crystal  symmetry  case  theory  result
B₃SbP₄  P-4m2  using the B₃AlP₄ cell parameters  r2SCAN  near-Fermi-level density of states (DOS, window half-width ≈ 0.2 eV) 0.375 states/eV per atom
ZrMoN₂  P-6m2  -  PBEsol  near-Fermi-level density of states (DOS, window half-width ≈ 0.2 eV) 0.260 states/eV per atom; avg. Fermi velocity vF 2.419 10⁵ m/s